Simulation summary

At the HSE06 level, a Cd-for-Ga substitution (site 4 of 5) in As5Ga5InP [Pm, monoclinic] (substitution level 1/10) shows a calculated maximum gap around the Fermi energy of 0.890 eV and a calculated energy of the lowest unoccupied state relative to the highest occupied state of 0.000 eV.